Compound	Symmetry	Case	Theory	Remark	Result	measured
Ni3Ag	Pm-3m	-	rSCAN	-	net moment 0.40 μB/atom	-
ferroelectric orthorhombic ZrO2 (100) surface	-	5.3 Å thick film	PBEsol	-	electron affinity 3.60 eV	ZrO2 (phase not stated): electron affinity = 2.5 eV
BiTaS4	Cm	2D sheet, 4 ML	PBE+D3(BJ)	-	cleavage energy 0.44 J/m2	-
Li8I7Br	I4/mmm	distant dopant pair	PET-MAD-S 1.6 (machine-learned potential)	-	interaction energy of the pair (negative for attraction) 0.016 eV	-
hexagonal close-packed Al	-	-	PBEsol	doubtful	density of states within about 0.4 eV of the Fermi level 0.448 states/eV per atom	-
skutterudite LaRu4P12	-	-	r2SCAN+rVV10	-	density of states within about 0.4 eV of the Fermi level 0.217 states/eV per atom	-
Li4Na3AgS4	P-43m	-	PBE	-	energy of formation -1.02 eV/atom	-
hcp Cd	-	point defect Al_Cd, 1-in-36 replacement	PBEsol	-	substitution energy 0.49 eV	-